1. NbCrBa2S5O (space group I4mm): LAK (remark: not the ground state) average DOS within approximately ±0.4 eV of the Fermi level 0.138 states/eV per atom, spin polarization around the Fermi energy 4.14 %, maximum local spin moment 2.921 μB
2. LiYPdSi (space group F-43m): r²SCAN50 mean atomic volume 16 Å³ per atom
3. CuCdPt2 (space group P4/mmm): MN15-L average DOS within approximately ±0.2 eV of the Fermi level 0.358 states/eV per atom, Fermi-surface average of vF 8.264 10⁵ m/s
4. ordered Sn0.8Si0.2S0.8Se1.2 (space group P3m1): PET-OMAD-S+D3(BJ) (machine-learned potential) bulk modulus K 44 GPa
5. ordered SrHf0.5Zr0.5P2 (space group P2/m): DFT (PBEsol) Debye temperature (elastic) 369.3 K
6. TlLiGeF6 (space group P312): DFT (r2SCAN) formation energy from the elements -2.7 eV atom⁻¹
7. AuRhPt2Ba2B4 (space group C222): DFT (r2SCAN) lowest zone-centre optic mode frequency (negative when imaginary) 47.36 cm-1
8. In2B2PSb3 (space group P3m1): r²SCAN+rVV10 (remark: doubtful: it includes the strain energy of another functional's geometry) formation energy from the elements 0.2 eV atom⁻¹